1. HfSb in R3m: SCAN (remark: doubtful: it includes the strain energy of another functional's geometry) total energy with respect to the P63/mmc structure 51.60 meV/atom